Calculated properties

formula; system; theory; min. WBI, Cu–O(ligand carboxyl); max WBI(Cu–O_carboxyl); Wiberg bond index (WBI) of the Cu–water bond
aqueous-phase [Cu(C2O4)(H2O)]−; "distorted T-shaped, singlet, ligand bound by 2 carboxyl O; ligand, in any protonation state: oxalate"; ωB97M-V/SMD//B3LYP-D4 with no outer waters; 0.08; 0.18; 0.17